DFT results

Formula & Method & Remark & Result \\
\hline
oxygen vacancy, low-density amorphous InGaZnO$_{4}$, 5.24 g/cc & DD-PBE0 & a learned potential made the glass; not checked against measurements & standard deviation over sites of the lowest single-hop barrier (charge +2, the vacancy moves) 0.30 eV \\
O vacancy binding two H atoms in amorphous In-Zn-O (In:Zn = 1:5) & HSE06 (relaxed in HSE06) & a learned potential made the glass; not checked against measurements; in r2SCAN it would probably ionise first at some sites; a larger cell would probably lower r2SCAN's barrier at most sites & standard deviation over sites of the lowest single-hop barrier (charge 0, from two H on metals to H2) 0.24 eV \\
O vacancy capturing one H in amorphous In-Zn-O (In:Zn = 5:1) & DD-PBE0 & a learned potential made the glass; not checked against measurements; in r2SCAN it would probably ionise first at some sites & standard deviation over sites of the lowest single-hop barrier (charge +1, from H on metal to a hydroxyl) 0.37 eV \\
O vacancy binding two H atoms in amorphous In-Zn-O (In:Zn = 1:3) & DD-PBE0 & a learned potential made the glass; not checked against measurements & standard deviation over sites of the lowest single-hop barrier (charge 0, H moves among the metals) 0.27 eV \\
doubly H-occupied O vacancy in amorphous indium gallium zinc oxide (In:Ga:Zn = 1:1:4) & r²SCAN & a learned potential made the glass; not checked against measurements & standard deviation over sites of the lowest single-hop barrier (charge 0, from two H on metals to one H on metal and a hydroxyl) 0.18 eV; standard deviation over sites of the lowest single-hop barrier (charge 0, H moves among the metals) 0.48 eV \\